Calculated properties

compound, case, functional, remark, result
atomic bromine adsorbed on molybdenum (321), -, detailed balance with unit sticking on optB88-vdW//rev-vdW-DF2, the same calculation in rev-vdW-DF2 missed its lab check on binding energies, log10 of the desorption rate constant in s⁻¹ (200 °C) -30.6; log10 of the desorption rate constant in s⁻¹ (300 °C) -22.8; log10 of the desorption rate constant in s⁻¹ (400 °C) -17.3
amorphous phase of InGaZnO4 (3 K/ps quench), "O atom (bonded to 2 In and 2 Zn; 3.61 Å from the defect) at interstitial H (charge +1; as a hydroxyl; nearest metals Ga at 2.4 Å, In at 2.6 Å, Zn at 2.7 Å, Zn at 2.7 Å and Ga at 2.9 Å)", DFT-r2SCAN, such values missed their lab check; a learned potential made the glass, quadrupole coupling C_Q of ¹⁷O -2.84 MHz; field-gradient asymmetry η 0.33
β-Si3N4, "Au at the Si position, total spin moment of 1 μB in the 0 charge state and 0 μB in the -1 charge state", DFT-r2SCAN, the spin is unsure; this method missed its lab check, transition level above valence band (0/-1) 0.84 eV; transition level below conduction band (0/-1) 4.14 eV
clean Ru(0001), "reaction Ru(C6H6)(chd) → C12H13Ru* + H* (by C-H scission; Ru(C6H6)(chd) = (benzene)(1,3-cyclohexadiene)ruthenium) at a full inhibitor layer of bis(dimethylamino)dimethylsilane (bound by SiMe2(NMe2)2 → SiC6H17N2* + ½ H2; 1.9 per nm²), less one molecule per cell,, slab cell with a surface area of 1.57 nm²", r2SCAN+rVV10, not checked against measurements, reaction energy (from the separated reactants to the adsorbed products) -2.52 eV
bare α-Al2O3(0001), "ordered monolayer of the amine C12H27N (R-NH2 → RNH2*, R = dodecyl), 2.56 molecules per nm², 1 per cell", rev-vdW-DF2, not checked against measurements, "reaction energy per molecule (from the uncoated surface and the gas, negative if favourable) -2.74 eV; reaction energy per area (from the uncoated surface and the gas, negative if favourable) -7.0 eV/nm²"
interstitial H in amorphous In-Ga-Zn oxide (In:Ga:Zn = 2:1:3), mean over samples, DD-PBE0, "a learned potential made the glass; the activation energy is too high, to judge by measurements", long-range migration barrier from the deepest site (charge +1) 1.38 eV
clean Rh(111), "C atom (bonded to 3 H and Al, and to Rh of the surface; one of 2 alike) of intact adsorbed AlMe3, θ = 1.01 nm⁻²", PBEsol ΔSCF on r2SCAN+rVV10 geometries, not checked against measurements, "core-level C 1s binding-energy shift (relative to C bonded to 3 H and Al in gaseous AlMe3, after adding the adsorbate-free surface's work function) -0.58 eV"
amorphous HfO2 with 6.7 OH per 100 Å² of surface, "reaction [C6H5S]* + HfCl4 → Cl* + [C6H5S]HfCl3 at a full inhibitor layer of benzenethiol (bound by PhSH + OH* → C6H5S* + H2O; 4.2 per nm²), less one molecule per cell,, slab cell with a surface area of 1.19 nm²", ωB97M-V//r2SCAN+rVV10, "not checked against measurements; from a constrained structure, not a true saddle; one patch of a glass that a learned potential made; the products lie above the transition state", transition-state energy (relative to the separated reactants) -0.79 eV
rutile TiO2 with 1 Ti replaced by Y and 1 by Ta in a supercell of 8 formula units, "minimum-energy arrangement among those tried, cell and ions relaxed to zero stress, Cm, a ≤ b along the undistorted rutile axes, single-domain state, fixed cell, 0 K", DFT (LDA), "the same calculation in r2SCAN+rVV10 missed its lab check; the cell is polar, so this may be a frozen ferroelectric's response; undoped rutile TiO2 comes out much too soft", lowest principal static permittivity 86.0; middle principal static permittivity 107; highest principal static permittivity 145
bare Pd(111), "etch step NF3(g) → F (on 3 Pd) + NF2 (on 1 Pd) (NF3 breaking its N-F bond), 1.05 nm² cell", transition-state theory on RPBE//r2SCAN+rVV10, not checked against measurements; its electronic state is in doubt, "log10 of the rate of crossing the barrier in s⁻¹ (from the gas at 1 Torr, per free site, 25 °C) -8.2; log10 of the rate of crossing the barrier in s⁻¹ (from the gas at 1 Torr, per free site, 250 °C) -3.7; log10 of the rate of crossing the barrier in s⁻¹ (from the gas at 1 Torr, per free site, 600 °C) -1.0"
gaseous InOI⁻, "doublet, anion of: iodooxoindium", ωB97X-D3(BJ), -, zero-point energy 0.047 eV
amorphous SiO2 with 4.1 OH per 100 Å² of surface, "tricarbonyl(cycloheptatriene)molybdenum adsorbed, slab cell with a surface area of 1.45 nm²", rev-vdW-DF2//r2SCAN+rVV10, not checked against measurements; one patch of a glass that a learned potential made; the slab has a lower form, molecular adsorption energy (negative if bound) -1.04 eV
a free-standing (100) film of 6 cation layers cut from antipolar orthorhombic (Pbca) ZrO2, "indexed on a 10.1 × 5.3 × 5.1 Å cell, bare", r2SCAN+rVV10, not checked against measurements, surface stress along the cell's 5.08 Å edge (positive if tensile) -2.37 N/m; surface stress perpendicular to the cell's 5.08 Å edge (positive if tensile) 0.65 N/m; magnitude of the shear surface stress along the cell's 5.08 Å edge 0.00 N/m
aqueous Sn-O scission with H2SO4 as the etching species (Sn(OH)3-OSn(OH)3 cluster for SnO2), "microsolvated by 3 additional H2O, c(preassociated etchant) = 1 mol/L, entering ligand first adds to the metal center", ωB97M-V/C-PCM//B3LYP-D4, "this method missed its lab check; includes the metal's uptake of water; the metal may hold too few waters; forms with a further bridge, which can be much lower, were left out", "Gibbs energy of the reactant complex relative to the separated reactants (25 °C) -117.0 kJ/mol; Gibbs energy of the first transition state relative to the separated reactants (Sn-O forms, 25 °C) -83.5 kJ/mol; Gibbs energy of the first intermediate relative to the separated reactants (with the bond whole and a new group other than water on the metal, 25 °C) -158.3 kJ/mol; Gibbs energy of the second intermediate relative to the separated reactants (with the bond whole and a new group other than water on the metal, 25 °C) -93.1 kJ/mol; Gibbs energy of the third transition state relative to the separated reactants (Sn-O breaks, 25 °C) -94.7 kJ/mol; Gibbs energy of the product complex relative to the separated reactants (25 °C) -95.2 kJ/mol"
"Cl-covered Si(001)-2×1, strained by +3.0% in its plane", "reaction SiCl2(g) + Cl* → SiCl3* (insertion in a surface bond) at a surface Si atom, 2.51 nm² cell", r2SCAN+rVV10, -, Si-Si distance at the transition state (a bond that the reaction forms) 2.80 Å; Si-Cl distance at the transition state (a bond that the reaction forms) 2.51 Å; Si-Cl distance at the transition state (a bond that the reaction breaks) 2.21 Å; lower bound on the transition state's imaginary frequency 84 cm-1
one Co atom on free-standing monolayer 1T-TiS2 with one S vacancy in the upper face, -, RPBE on r2SCAN+rVV10 geometries, the same calculation in r2SCAN+rVV10 missed its lab check, "binding energy (at its deepest site, against the free atom, positive if bound) 3.91 eV; energy relative to the free atom (at the transition state for passing through) -1.79 eV; energy relative to an adatom on the pristine sheet (at its deepest site) -0.19 eV; energy relative to an adatom on the pristine sheet (at the transition state for passing through) 1.93 eV"
"indium gallium oxide (amorphous, 1 In per 5 Ga)", "O atom (neighbours Ga at 1.89 Å (which has 3 O), Ga at 1.93 Å (5 O), Ga at 1.94 Å (4 O); 2.62 Å from the defect) at an O vacancy holding one H (charge 0; as H on metal; the missing O was bonded to 3 Ga; nearest metals Ga at 1.8 Å, Ga at 1.9 Å, Ga at 2.2 Å, Ga at 3.3 Å and In at 3.9 Å)", LAK on r2SCAN geometries, a learned potential made the glass; the structure isn't a minimum in HSE06; this form is never the stable one in HSE06, net s spin on the atom (in its PAW sphere) 0.010 electrons; net p spin on the atom (in its PAW sphere) 0.050 electrons
electron-impact cracking of CHF2CH2 gas to CHF2⁺ + CH2 + 2e⁻, "parent molecule: 2,2-difluoroethyl radical", r2SCAN-D4//ωB97X-D3(BJ), not checked against measurements, thermochemical threshold energy at 0 K 12.98 eV
gaseous IrF3⁻, "quartet, anion of: iridium trifluoride", ωB97X-D3(BJ), a ground state's spin is unsure, harmonic wavenumber (mode 1 of 6 in ascending order) 115 cm-1; harmonic wavenumber (mode 2 of 6 in ascending order) 162 cm-1; harmonic wavenumber (mode 3 of 6 in ascending order) 171 cm-1; harmonic wavenumber (mode 4 of 6 in ascending order) 432 cm-1; harmonic wavenumber (mode 5 of 6 in ascending order) 569 cm-1; harmonic wavenumber (mode 6 of 6 in ascending order) 596 cm-1
an isolated pair of neutral Ca atoms, lowest electronic state found, scalar-relativistic r2SCAN, -, energy of the next electron configuration found above the lowest (2 Å apart) 0.75 eV; energy of the next electron configuration found above the lowest (2.2 Å apart) 0.58 eV; energy of the next electron configuration found above the lowest (2.4 Å apart) 0.48 eV; energy of the next electron configuration found above the lowest (2.6 Å apart) 0.17 eV; energy of the next electron configuration found above the lowest (2.8 Å apart) 0.14 eV; energy of the next electron configuration found above the lowest (3 Å apart) 0.41 eV
a single Ru adatom at a B step (with a triangular microfacet) of Pt(111), -, DFT-PBEsol, the same calculation in r2SCAN+rVV10 missed its lab check on barriers, "hopping barrier on the upper terrace 0.219 eV; hopping barrier along the step's foot 0.683 eV; barrier for descending the step by a hop, from its upper edge 0.700 eV; Ehrlich-Schwoebel barrier by a hop (descent saddle less terrace saddle) 0.356 eV; barrier for descending the step by exchange, from its upper edge 0.308 eV; Ehrlich-Schwoebel barrier by exchange (descent saddle less terrace saddle) -0.036 eV"
"indium gallium oxide (amorphous, 3 In per 1 Ga)", "O atom (neighbours In at 2.04 Å (which has 4 O), In at 2.07 Å (5 O), In at 2.07 Å (5 O); 2.55 Å from the defect) at an O vacancy holding one H (charge +1; as H on metal; the missing O was bonded to 2 In and 1 Ga; nearest metals Ga at 1.8 Å, In at 2.6 Å, In at 2.6 Å, Ga at 2.9 Å and In at 3.6 Å)", HSE06 ΔSCF on r2SCAN geometries, "not checked against measurements; a learned potential made the glass; without the cell's charged background, about 0.2 eV higher per unit of positive charge", core-level O 1s binding-energy shift (relative to its element's mean in the defect-free film) 0.14 eV
V_O in a-In-Ga-O (In:Ga = 2:1), "simulation cell of 180 atoms, sample ID 6", DFT-r2SCAN, a learned potential made the glass; not checked against measurements; the RPA puts such levels lower in energy; corrected for the glass's own relaxation, "transition level below conduction band (+2/0, between each charge's most stable site) -0.61 eV"
isolated system of one neutral zirconium atom and one neutral osmium atom, "state: lowest found, energy reference: free atoms", scalar-relativistic ωB97M-V, not checked against measurements, interaction energy (0.35 Å apart) 10224.0 eV; interaction energy (0.4 Å apart) 7023.9 eV; interaction energy (0.45 Å apart) 4923.9 eV; interaction energy (0.5 Å apart) 3475.1 eV; interaction energy (0.6 Å apart) 1845.5 eV; interaction energy (0.7 Å apart) 1058.3 eV